{"formula": "trigonal Zr4TiNbN6", "sg": "P3m1", "case": "neutral Nb-on-Zr antisite defect (Nb_Zr) (site 4 of 4), supercell of 48 atoms", "xc": "r²SCAN", "remark": "doubtful: the cells may differ in a second way, such as a distortion that only some of them made, so their differences needn't come from the stated change", "near-Fermi-level density of states (DOS, window half-width ≈ 0.4 eV) [states/eV per atom]": 0.351}
{"formula": "monoclinic Y2Pd2Ga3", "sg": "C2/m", "case": "neutral vacant Ga site (Va_Ga) (6-fold site), supercell of 28 atoms", "xc": "GGA-PBEsol", "near-Fermi-level density of states (DOS, window half-width ≈ 0.4 eV) [states/eV per atom]": 0.600}
{"formula": "orthorhombic La3Fe2Cu2Si4", "sg": "Immm", "case": "neutral vacant Fe site (Va_Fe), supercell of 33 atoms", "xc": "GGA-PBEsol", "near-Fermi-level density of states (DOS, window half-width ≈ 0.4 eV) [states/eV per atom]": 0.722}
{"formula": "Hf2Ta2V3C7", "sg": "R-3m", "xc": "BLYP", "near-Fermi-level density of states (DOS, window half-width ≈ 0.4 eV) [states/eV per atom]": 0.448}
{"formula": "orthorhombic V5Ga2Si", "sg": "Fmmm", "xc": "r²SCAN", "near-Fermi-level density of states (DOS, window half-width ≈ 0.4 eV) [states/eV per atom]": 0.554}
{"formula": "Y3Zn2Al3", "sg": "Cmcm", "case": "neutral Y vacancy (next to 5 Al, 6 Y and 4 Zn), 48-atom cell", "xc": "r2SCAN+D3(BJ)-ATM", "near-Fermi-level density of states (DOS, window half-width ≈ 0.4 eV) [states/eV per atom]": 0.571}
{"formula": "tetragonal ordered Hf0.75Ti0.25N", "sg": "P4/mmm", "case": "C replacing N (C_N) (next to 2 Hf and 4 Ti), substitution level 1/16", "xc": "vdW-DF2", "near-Fermi-level density of states (DOS, window half-width ≈ 0.4 eV) [states/eV per atom]": 0.379}
{"formula": "monoclinic Au4AgGa", "sg": "P2/m", "xc": "r²SCAN", "near-Fermi-level density of states (DOS, window half-width ≈ 0.4 eV) [states/eV per atom]": 0.284}
{"formula": "Mn3Ni", "sg": "Fmmm", "case": "Al substituting for Ni, 1 in 8", "xc": "GGA-PBEsol", "remark": "doubtful", "near-Fermi-level density of states (DOS, window half-width ≈ 0.4 eV) [states/eV per atom]": 1.016, "spin polarization near EF [%]": 8.52, "total magnetization of the cell [μB]": 9.413, "maximum atom-resolved spin moment [μB]": 1.866}
{"formula": "triclinic Pt3Cu7", "sg": "P-1", "case": "neutral vacant Pt site (Va_Pt) (next to 10 Cu and 2 Pt), supercell of 30 atoms", "xc": "r2SCAN+SOC", "near-Fermi-level density of states (DOS, window half-width ≈ 0.4 eV) [states/eV per atom]": 0.443}
{"formula": "corundum-type V2O3", "sg": "R-3c", "experiment": "ordered moment 1.2 μB (for V)", "xc": "rVV10", "near-Fermi-level density of states (DOS, window half-width ≈ 0.4 eV) [states/eV per atom]": 0.743, "spin polarization near EF [%]": 49.08, "maximum atom-resolved spin moment [μB]": 1.138}
{"formula": "trigonal ZrMo2SiC4", "sg": "P3m1", "case": "Ta replacing Zr (Ta_Zr), substitution level 1/4", "xc": "r²SCAN", "near-Fermi-level density of states (DOS, window half-width ≈ 0.4 eV) [states/eV per atom]": 0.317}
{"formula": "LaNiGa", "sg": "P63/mmc", "case": "neutral Ga vacancy, 24-atom cell", "xc": "GGA-PBEsol", "near-Fermi-level density of states (DOS, window half-width ≈ 0.4 eV) [states/eV per atom]": 0.892}
{"formula": "hexagonal Cu3Sn", "sg": "P63/mmc", "case": "Al replacing Cu (Al_Cu), substitution level 1/18", "xc": "GGA-PBEsol", "near-Fermi-level density of states (DOS, window half-width ≈ 0.4 eV) [states/eV per atom]": 0.242}
{"formula": "tetragonal LaIrCoP2", "sg": "I-4m2", "case": "As replacing P (As_P), 25% As-doped", "xc": "GGA-PBEsol", "near-Fermi-level density of states (DOS, window half-width ≈ 0.4 eV) [states/eV per atom]": 0.662}
{"formula": "trigonal ordered PtS0.8Se1.2", "sg": "P-3m1", "case": "neutral vacant Se site (Va_Se) (site 3 of 3), supercell of 60 atoms", "xc": "rVV10", "near-Fermi-level density of states (DOS, window half-width ≈ 0.4 eV) [states/eV per atom]": 0.261}
{"formula": "trigonal Cu2Al3", "sg": "P-3m1", "case": "Fe replacing Al (Fe_Al) (11-fold site), substitution level 1/18", "xc": "r²SCAN", "near-Fermi-level density of states (DOS, window half-width ≈ 0.4 eV) [states/eV per atom]": 0.257, "spin polarization near EF [%]": -11.84, "total magnetization of the cell [μB]": 2.321, "maximum atom-resolved spin moment [μB]": 2.454}
{"formula": "tetragonal Ti2PdSi2", "sg": "P4/mbm", "case": "neutral vacant Si site (Va_Si), supercell of 30 atoms", "xc": "r²SCAN", "near-Fermi-level density of states (DOS, window half-width ≈ 0.4 eV) [states/eV per atom]": 0.623}
{"formula": "tetragonal EuBi2O4Br", "sg": "P4/mmm", "case": "Y replacing Eu (Y_Eu), substitution level 1/4", "xc": "GGA-PBEsol", "near-Fermi-level density of states (DOS, window half-width ≈ 0.4 eV) [states/eV per atom]": 0.507, "spin polarization near EF [%]": 99.62, "total magnetization of the cell [μB]": 18, "maximum atom-resolved spin moment [μB]": 6.066}
{"formula": "trigonal Pt2Al3", "sg": "P-3m1", "case": "Sc replacing Pt (Sc_Pt), substitution level 1/18", "xc": "rev-vdW-DF2", "near-Fermi-level density of states (DOS, window half-width ≈ 0.4 eV) [states/eV per atom]": 0.234}
{"formula": "tetragonal YZnGa2", "sg": "P4/mmm", "case": "neutral Y self-interstitial (Y_i), supercell of 32 atoms", "xc": "HSE", "near-Fermi-level density of states (DOS, window half-width ≈ 0.4 eV) [states/eV per atom]": 0.360}
{"formula": "monoclinic La4BiAs2Te", "sg": "P2/m", "xc": "HSE", "near-Fermi-level density of states (DOS, window half-width ≈ 0.4 eV) [states/eV per atom]": 0.275}
{"formula": "orthorhombic V3W", "sg": "Immm", "xc": "DFT-LDA", "near-Fermi-level density of states (DOS, window half-width ≈ 0.4 eV) [states/eV per atom]": 1.312}
{"formula": "tetragonal Zr2PdCu3In2", "sg": "P-4m2", "case": "Zn replacing In (Zn_In), substitution level 1/8", "xc": "r²SCAN", "near-Fermi-level density of states (DOS, window half-width ≈ 0.4 eV) [states/eV per atom]": 0.291}